Calculated properties

1. Al4AsP3 (No. 215): GGA-PBEsol lowest optical phonon at the zone centre (negative if imaginary) 113.3 cm⁻¹
2. BiRuO3 (R3m): rSCAN (remark: doubtful) spin polarisation near the Fermi level -98.11 %
3. SiSn (No. 8): AM05 energy of formation 0.13 eV/atom
4. VSi2 (No. 139): GGA-PBE density 4.619 g/cm³, mean distance to the nearest neighbour 2.566 Å, lattice constant a 3.141 Å, lattice constant c 7.804 Å, mean distance from the V site to its 10 nearest neighbours 2.576 Å; vs observed: VSi2 (hexagonal, P6222): density = 4.7 g/cm³
5. C15 TaV2 (Fd-3m), +1.2% biaxial strain in the (001) plane: GGA-PBE density 10.27 g/cm³, mean distance to the nearest neighbour 2.654 Å, shortest distance from Ta to its first shell of neighbours 2.926 Å, longest distance from Ta to its first shell of neighbours 3.098 Å, strain normal to the (001) plane -1.543 %
6. InAl2Bi3 (P3m1): GGA-PBEsol volume 33.9 Å³/atom
7. CdZnO2 (No. 8), +3.38% shear, axes [010] and [100]: PBE+D3(BJ) (remark: doubtful: the gap is so narrow that the bands may be crossed or inverted) calculated band gap 0.08 eV
8. Ba2LaNbO6 (No. 12): GGA-PBEsol lowest optical phonon at the zone centre (negative if imaginary) 64.32 cm⁻¹
9. ZrHfInC (No. 187): LAK calculated band gap 0.00 eV
10. W2Mo2S3Se5 (No. 156), ε_biax = -3% in the (0001) plane, all other strains zero: PBE+D3(BJ) mean distance to the nearest neighbour 2.450 Å, shortest distance from W to its first shell of neighbours 2.395 Å, longest distance from W to its first shell of neighbours 2.518 Å
11. MgSb2 (No. 139): PET-OMat-S (machine-learned potential) (remark: doubtful: it relaxed to a cell whose proportions differ from the given one's by over 8%) energy relative to the P21/m structure 71.95 meV/atom
12. HfTiSi2O8 (No. 3): PBE0 calculated band gap 4.98 eV